| crystal | space group | system | functional | remark | ω$_{max}$(Γ) [1/cm] |
|---|---|---|---|---|---|
| MoAl | Fd$\bar{3}$m | - | SevenNet-0 (machine-learned potential) | without LO-TO splitting | 287 |
| InAl3AsSb3 | Cm | - | PET-OMat-S (machine-learned potential) | without LO-TO splitting | 332 |
| PdIn | Pm-3m | +1% biaxial strain in the (111) plane | DFT-HSE06 | without LO-TO splitting | 144 |
| SrSi4O9 | C2 | - | DFT-r2SCAN | without LO-TO splitting | 1046 |